First-principles data

[PET-OMat-S (machine-learned potential)] intermetallic AgAuSn4 in P4/mmm: average volume per atom = 26.1 A^3/atom
[PBEsol+DMFT] NaLi2MoF6 in R-3, +3% uniaxial strain along [0001]: largest screened d-shell local moment in the paramagnetic phase = 2.879 μ_B, maximum instantaneous local moment of a d shell = 2.971 μ_B
[r²SCAN] Rb2CuBr3Cl in Amm2 (remark: not the ground state): computed band gap = 0.62 eV
[r²SCAN] intermetallic TaAu in Cmmm: computed band gap = 0.00 eV
[r²SCAN+D3(BJ)-ATM] Hf3BN in R3m: E_f = -1.02 eV atom⁻¹
[r²SCAN+D3(BJ)] VZr2Se5S in Cm: net spin moment = 0.12 Bohr magnetons per atom
[MS1] Sb2SeS3 in Cm (remark: doubtful: it includes the strain energy of another functional's geometry): E_f = -0.16 eV atom⁻¹
[GGA-PBEsol] beta-B2O3 in Cmc21: lowest zone-center optical phonon frequency (negative if imaginary) = 278.0 1/cm, average high-frequency dielectric constant = 3.038, long-wavelength index of refraction (isotropic average) = 1.743; vs experimental value: B2O3 (amorphous, glass): refractive index = 1.447 (at 589 nm)